- a free-standing (0001) film of 10 cation layers cut from wurtzite (P63mc) GaN, bare: r²SCAN+rVV10 (remark: not checked against measurements; the relaxation didn't fully converge) mean bond distance from N to its 4 nearest-neighbor cations at the surface the polarization points toward 1.96 angstrom, average net atomic charge (Bader) of nitrogen with 4 cation neighbors at the polarization's positive face -1.59 e
- an isolated pair of neutral Mg and W atoms, lowest electronic state found, spin-unrestricted: scalar-relativistic r²SCAN net unpaired electron count at an internuclear distance of 1.3 Å 2, net unpaired electron count at an internuclear distance of 1.8 Å 6, net unpaired electron count at an internuclear distance of 2 Å 6, net unpaired electron count at an internuclear distance of 2.2 Å 6, net unpaired electron count at an internuclear distance of 2.4 Å 6, net unpaired electron count at an internuclear distance of 2.6 Å 6
- AbA-BaB-AcA-stacked MoSe<sub>2</sub>/WSe<sub>2</sub>/WSe<sub>2</sub> heterotrilayer (bottom layer first), anion positions in capital letters, lowest plane first, strained to remove the lattice mismatch: rev-vdW-DF2 (remark: not checked against measurements) vertical distance between the adjacent surface atomic planes of layers 1 and 2, counted from the bottom 3.167 angstrom, vertical distance between the adjacent surface atomic planes of layers 2 and 3, counted from the bottom 3.185 angstrom
- aqueous Si–N cleavage of the Si(NH<sub>2</sub>)<sub>3</sub>-N(SiH<sub>3</sub>)<sub>2</sub> cluster model of SiN_x with water as the reactant and NH<sub>3</sub> as the promoter, 3 additional explicit water molecules, 1 M etchant, associative mechanism: ωB97M-V/C-PCM//B3LYP-D4 (remark: this method missed its lab check) Gibbs energy change ΔG for forming the prereaction complex from the separated reactants at 25 °C 34.1 kJ/mol, ΔG<sub>TS1</sub> referenced to the separate reactants (Si–O bond making and H transfer, T = 25 °C) 82.7 kJ/mol, G(first intermediate, adduct) − G(separated reactants) at 25 °C 77.0 kJ/mol, relative Gibbs energy of TS2 (hydrogen transfer, 25 °C, separated reactants as zero) 86.9 kJ/mol, G(INT2, adduct) − G(separated reactants) at 25 °C 21.6 kJ/mol, free energy of adduct intermediate IM3 with respect to the isolated reactants at 25 °C 57.8 kJ/mol
- the gas-phase dissociative electron attachment e⁻ + ReI5 → ReI4⁻ + I: PBE0-D3(BJ)//ωB97X-D3(BJ) (remark: not checked against measurements) reaction threshold energy from thermochemistry at 0 K -1.79 eV
- HfCp(NMe2)3 adsorbed on amorphous Si3N4 with 4.3 NH2 and 4.3 NH per nm², adsorbed as the whole molecule, 0.86 per square nanometre: rev-vdW-DF2//r²SCAN+rVV10 (remark: not checked against measurements; one small patch, and a learned potential made the glass; the surface is metastable, as it has a lower form) energy of adsorption, negative when adsorption is favorable -0.88 eV
- TaP (I4<sub>1</sub>md), substrate-free layer, 0.66 nm thick, parallel to the (100) plane, 4-layer slab: r2SCAN relaxed interlayer spacing d_1,2 (layers numbered from the top) 1.558 angstrom, relaxed interlayer spacing d_2,3 (layers numbered from the top) 1.739 angstrom, relaxed interlayer spacing d_3,4 (layers numbered from the top) 1.558 angstrom
- Si<sub>0.5</sub>Ge<sub>0.5</sub>(100)-(2×1) slab with one H adsorbed on each atom of the surface dimers, reaction Si-H* + SiH2Cl2 → Si-Cl* + SiH3Cl, cell footprint 1.22 nm², gas pressure set to 10 Pa: transition-state theory on HSE06-D3(BJ)//r²SCAN+rVV10 (remark: r2SCAN+rVV10 missed its lab check on sticking probabilities; one random arrangement of the alloy; with estimated vibrations) log10 of the surface reaction rate constant relative to the adsorbed state, k in s⁻¹, T = 250 °C -1.6
- BuNH2 adsorbed on α-cristobalite SiO2(101) with 2.4 OSiMe3 and 2.4 OH per nm², adsorbed as the whole molecule, 0.61 per square nanometre: r²SCAN+rVV10 (remark: one of several forms of this termination) O-H(surf)···N hydrogen bond length (shortest, H···N) 1.56 angstrom
- substrate-free ZrO<sub>2</sub> film 6 cation layers thick, cut parallel to the (010) plane of the monoclinic P21/c crystal, 1 O removed per 27 Å² of each surface, with 2 Cl added in place of each: r²SCAN+rVV10 (remark: not checked against measurements) expansion (+) or contraction (−) of the 1–2 cation layer spacing relative to bulk (numbering starts at the outermost layer, both faces averaged) 0.6 %, expansion (+) or contraction (−) of the 2–3 cation layer spacing relative to bulk (numbering starts at the outermost layer, both faces averaged) -0.1 %, expansion (+) or contraction (−) of the 3–4 cation layer spacing relative to bulk (numbering starts at the outermost layer, both faces averaged) 0.2 %
- Ta at the coincidence-site interface joining Mo(001) to TiN(001), solute on the most open Mo site, one per 0.79 nm², 8:9 cell match, 45° rotation, TiN strain -0.7% and -0.7%: r2SCAN (remark: not checked against measurements; an idealized interface, with no sites tried inside the TiN) solute segregation energy, referenced to a substitutional site in bulk Mo (negative values favour segregation) -0.36 eV
- the gas-phase reaction Ir(MeCp)(C2H4)2 + NH3 → Ir(NH2)(C2H4)2 + MeCpH: ωB97M-V//PBE0-D3(BJ) (remark: not checked against measurements) ΔH_298K for the reaction 229.2 kJ/mol, reaction Gibbs free energy at 298 K and 1 bar 215 kJ/mol, reaction Gibbs free energy at 500 K and 1 bar 205 kJ/mol, reaction Gibbs free energy at 700 K and 1 bar 195 kJ/mol
- gas-phase reaction WF6 + Si(OH)(NH2)3 → W(OSi(NH2)3)F5 + HF, second reactant: a molecular model of a silanol on nitride; surface modeled: silicon nitride: ωB97M-V//ωB97X-D3(BJ) (remark: not checked against measurements) 298 K reaction enthalpy -29.7 kJ/mol, Gibbs free energy of reaction at 100 °C and 1 bar -21.0 kJ/mol, Gibbs free energy of reaction at 200 °C and 1 bar -17.7 kJ/mol, Gibbs free energy of reaction at 300 °C and 1 bar -14.3 kJ/mol, Gibbs free energy of reaction at 400 °C and 1 bar -10.9 kJ/mol
- initially bare Cu(110), after adsorbing 1.4 H per nm², removal of one surface atom as CuH(g), 0.72 nm² cell: rev-vdW-DF2//r²SCAN+rVV10 (remark: not checked against measurements; an upper bound) minimum removal energy over the sites sampled, any ligands coming from the surface 3.43 eV
- the second transition state in the aqueous cleavage of the Ge-Ge bond of Ge(GeH3)3-GeH3 (a cluster model of germanium) by HF2⁻, 3 further explicit waters, etchant at 1 mol/L, direct path with no adduct; at this point: 2 H transfers: ωB97M-V/SMD//B3LYP-D4 IAO charge on the central Ge atom 0.46 e, leaving Ge atom charge (IAO) -0.12 e
- dissociation of MoO<sub>2</sub>Cl<sub>2</sub>* into MoO<sub>2</sub>Cl* and Cl* on the Si-terminated (112) surface of tetragonal MoSi<sub>2</sub> precovered with 4.8 Cl atoms/nm², slab cell with a surface area of 1.24 nm²: harmonic transition-state theory on optB88-vdW//rev-vdW-DF2 (remark: the same calculation in rev-vdW-DF2 missed its lab check on clean surfaces' barriers; the surface itself rearranges; the layer rearranges into a higher form than its reference, and a lower one may exist; may be too fast, as any rise to the separated fragments isn't counted) log10 k<sub>fwd</sub> (s⁻¹) at 200 °C 9.8, log10 k<sub>fwd</sub> (s⁻¹) at 300 °C 10.3, log10 k<sub>fwd</sub> (s⁻¹) at 400 °C 10.7, log10 of the unblocked reaction probability per gas-surface encounter at 300 °C (no blocking by the layer) 0.0
- a single Mo adatom on Mo(110) under 3% of biaxial compression: r²SCAN+rVV10 (remark: this method missed its lab check on metal adatoms) adatom adsorption energy E<sub>ads</sub> (gas-phase atom as zero, negative if bound) -4.738 eV
- Cu2O(100) with 5.6 bridging OH per nm² (a model of copper's native oxide), reaction AcOH → OAc* + H* (by O-H scission; AcOH = acetic acid), 1.43 nm² cell: r²SCAN+rVV10 length of the new H-O bond in the product 1.10 angstrom, length of the new O-Cu bond in the product 1.88 angstrom
- amorphous InGaZnO4 (cooled at 270 K/ps), O atom (neighbours Zn at 1.91 Å (which has 4 O), Zn at 1.92 Å (5 O), In at 2.03 Å (5 O)), defect-free, quenched sample 3: r²SCAN ΔSCF (remark: not checked against measurements; a learned potential made the glass) ΔE<sub>B</sub>(O 1s) with respect to the pristine-film O average -0.78 eV
- homogeneous gas reaction in which TaF<sub>5</sub> and SiH<sub>2</sub>Cl<sub>2</sub> swap ligands to yield TaHF<sub>4</sub> and SiHCl<sub>2</sub>F: ωB97X-D3(BJ) d(Ta–H) of the new bond in the first product 1.75 angstrom, MBO(Ta–H) for the new bond in the first product 0.98, Ta Hirshfeld charge (first product) 0.94 e, r_Si–F (new bond in product 2) 1.59 angstrom, Mayer bond order (MBO) of the newly formed Si–F bond in the second product 1.15, Hirshfeld charge at the Si center of the second product 0.43 e
- Ta (Im-3m), randomly distributed N interstitials, N<sub>defects</sub>/N<sub>sites</sub> = 12.0/100, static ions, directional average: r²SCAN + Kubo-Greenwood on PBEsol geometries (remark: not checked against measurements) residual resistivity ρ<sub>0</sub> 63.2 μΩ-cm, residual electrical resistivity normalized by defect concentration 5.3 μΩ cm per % of sites
- Ga-doped Si<sub>3</sub>Ge (P-4m2, 6.25% of Ge sites substituted, 7.5×10²⁰ cm⁻³), ordered alloy phase, periodic dopants in the neutral charge state, undoped r2SCAN lattice vectors, spin-orbit effects omitted: LAK on r²SCAN geometries (remark: not checked against measurements) ε<sub>v</sub> − ε<sub>F</sub> for the undoped host with a jellium background at matched hole concentration 0.278 eV
- Ru (P6<sub>3</sub>/mmc), interstitial O atom at a basal edge dislocation with b = 1/3⟨11-20⟩, 1/3⟨11-20⟩(0001) slip system, line direction ξ = ⟨1-100⟩, 1 defect per 9.3 Å of line length: PBEsol nearest-neighbor distance of O at the dislocation core 1.96 angstrom, net charge of O at the dislocation core from Löwdin population analysis -0.57 e, distance of the lowest-energy site from the dislocation core centre 1.8 angstrom, excess Voronoi volume of its most stable site in the clean dislocation core 6.4 %
- diamond-cubic Ge (Fd-3m), N on Ge's site next to P on Ge's site, in its lowest form at each charge: DD-r²SCAN relaxation volume in charge state 0 -22.5 Å3, formation energy sensitivity to equibiaxial tensile strain in the (001) plane for the defect with charge 0, ∂E<sub>form</sub>/∂ε 135 meV/%, lowest slope of formation energy vs. tensile strain among defect orientations, uniaxial stress along [110], charge 0 -12 meV/%, rate of change of the formation energy with uniaxial-stress tensile strain along [110], q = 0, highest value over orientations 143 meV/%
- reaction SiH2Cl2* → SiH2Cl* + Cl* on Co/Si-terminated CoSi(100) precovered with 8.5 Cl per nm², slab cell with a surface area of 1.17 nm²: harmonic transition-state theory on r²SCAN+rVV10//rev-vdW-DF2 (remark: the same calculation in rev-vdW-DF2 missed its lab check on clean surfaces' barriers; the surface itself rearranges; it may split as it lands; the layer rearranges into a higher form than its reference, and a lower one may exist; the slab's lower magnetic state isn't used) log10 k<sub>fwd</sub> (s⁻¹) at 200 °C -16.3, log10 k<sub>fwd</sub> (s⁻¹) at 300 °C -11.7, log10 k<sub>fwd</sub> (s⁻¹) at 400 °C -8.4
- c-In<sub>2</sub>O<sub>3</sub>, point defect Zn<sub>In</sub>, In site with C2 symmetry, charge state -1, free-carrier scattering neglected, defect concentration 1 × 10²⁰ cm⁻³: PBEsol (partly with r²SCAN force constants) + T-matrix and Boltzmann transport (remark: the same calculation in r2SCAN missed its lab check on dopants that give free carriers) phonon thermal conductivity at 300 K with the defect's mass mismatch but unchanged force constants 12.6 W/(m·K)
- WC (P-6m2), isolated [2-1-10] nanowire with a diameter of 0.43 nm, made, longitudinal transport at 300 K, one 4-atom W<sub>2</sub>C<sub>2</sub> unit per period: PBEsol + non-self-consistent spin-orbit coupling on rescaled r²SCAN geometries (remark: not checked against measurements; partly reconstructed from the ideal cut) ballistic conductance G<sub>b</sub> 2.98 G₀, ballistic Landauer conductance per cross-sectional area G/A 1.63 ×10¹⁵ S/m², area-normalized ballistic conductance relative to bulk 5.45, conductivity ratio σ/σ<sub>bulk</sub> assuming equal, constant relaxation times 7.00
- 4H-SiC, (Cl<sub>C</sub> + V<sub>Si</sub>) complex, 4H polytype, charge -1, on the Si site with 4 C at 1.88 to 1.89 Å and the C site with 4 Si at 1.88 to 1.90 Å, atom: Cl with 3 Si at 2.26 to 2.30 Å, part of the defect: r²SCAN ΔSCF (remark: such values missed their lab check, which had only other elements) Cl 2p core-level shift with respect to Cl_C in the +3 charge state -2.23 eV, Cl 2p initial-state CLS vs. Cl_C (q = +3) -2.16 eV, final-state contribution to the Cl 2p core-level shift relative to Cl on the C site in charge state +3 -0.07 eV
- θ-Al<sub>2</sub>O<sub>3</sub>, (V<sub>O</sub> + H<sub>i</sub>) complex, -1 charge state, 3-fold coordinated O site, Cs symmetry: r2SCAN average distance between the defect H atom and 2 neighboring Al atoms 1.593 angstrom, total spin moment m<sub>spin</sub> 0 μ_B
- OSiO(a) → SiO(a) + O(a) on the Rh(111) facet: rev-vdW-DF2 (remark: this method missed its lab check) intrinsic activation energy of the surface step, from the adsorbed reactant 0.63 eV
- baddeleyite-type HfO<sub>2</sub>, (N<sub>O</sub> + H<sub>i</sub>) complex, O site surrounded by 3 Hf atoms averaging 2.08 Å away, m<sub>tot</sub>(q = +3) = 1 μB, m<sub>tot</sub>(q = +2) = 0 μB, q = +2 not in its ground-state configuration: r2SCAN (remark: one charge is never the lowest (negative U); it has rearranged away from the named sites; the pair isn't bound at some charges; such values missed their lab check) effective phonon energy ħΩ in charge state +3, along the +3/+2 configuration coordinate 22 meV, Franck–Condon shift d<sub>FC</sub> in charge state +2, from the geometry of charge state +3 1.27 eV, Huang–Rhys factor for lattice relaxation after the charge-state change +3 → +2, evaluated in charge state +2 45, effective phonon energy ħΩ in charge state +2, along the +3/+2 configuration coordinate 24 meV, luminescence band width at 0 K for capture of an electron by the defect with charge +3 0.44 eV
- isolated Ti atom on suspended defect-free graphene, strained 6% biaxially in tension: r²SCAN+rVV10 (remark: not checked against measurements) trans-sheet penetration energy barrier measured from the as-landed position 4.39 eV